Calculated properties

crystal  functional  remark  result
a-InGaZnO4 containing one V_O (cooling rate = 3 K/ps)  HISS  a learned potential made the glass; not checked against measurements  standard deviation over samples of the long-range migration barrier from the deepest site (charge +2) 0.19 eV
hydrogen interstitial (H_i) in a-In-Ga-Zn-O with In:Ga:Zn = 2:2:1  HISS  a learned potential made the glass; the activation energy is too high, to judge by measurements  standard deviation over samples of the long-range migration barrier from the deepest site (charge +1) 0.16 eV
O-vacancy defect in a-In-Ga-Zn-O of metal composition In:Ga:Zn = 2:1:3 (atomic)  HISS  a learned potential made the glass; not checked against measurements  standard deviation over samples of the long-range migration barrier from the deepest site (charge +2) 0.32 eV
hydrogen interstitial (H_i) in a-In-Ga-Zn-O with In:Ga:Zn = 3:2:1  r²SCAN  a learned potential made the glass; the activation energy is too high, to judge by measurements  standard deviation over samples of the long-range migration barrier from the deepest site (charge +1) 0.15 eV
hydrogen interstitial (H_i) in a-In-Ga-Zn-O with In:Ga:Zn = 5:1:3  HSE06  a learned potential made the glass; the activation energy is too high, to judge by measurements  standard deviation over samples of the long-range migration barrier from the deepest site (charge +1) 0.14 eV
V_O defect in amorphous In-Zn oxide, In/Zn = 1/3  DD-PBE0  a learned potential made the glass; not checked against measurements  standard deviation over samples of the long-range migration barrier from the deepest site (charge +2) 0.23 eV
hydrogen interstitial (H_i) in a-In-Ga-Zn-O with In:Ga:Zn = 5:1:6  DD-PBE0  a learned potential made the glass; the activation energy is too high, to judge by measurements  standard deviation over samples of the long-range migration barrier from the deepest site (charge +1) 0.08 eV
H at an interstitial site in amorphous In-Zn oxide (In:Zn = 2:1 at. ratio)  HSE06  a learned potential made the glass; the activation energy is too high, to judge by measurements  standard deviation over samples of the long-range migration barrier from the deepest site (charge +1) 0.19 eV
H at an interstitial site in amorphous In-Zn oxide (In:Zn = 5:1 at. ratio)  HSE06 (relaxed in HSE06)  a learned potential made the glass; the activation energy is too high, to judge by measurements  standard deviation over samples of the long-range migration barrier from the deepest site (charge +1) 0.13 eV
O-vacancy defect in a-In-Ga-Zn-O of metal composition In:Ga:Zn = 1:4:1 (atomic)  DD-PBE0  a learned potential made the glass; not checked against measurements  standard deviation over samples of the long-range migration barrier from the deepest site (charge +2) 0.33 eV
V_O defect in amorphous In-Zn oxide, In/Zn = 1/1  HSE06 (relaxed in HSE06)  a learned potential made the glass; not checked against measurements  standard deviation over samples of the long-range migration barrier from the deepest site (charge +2) 0.15 eV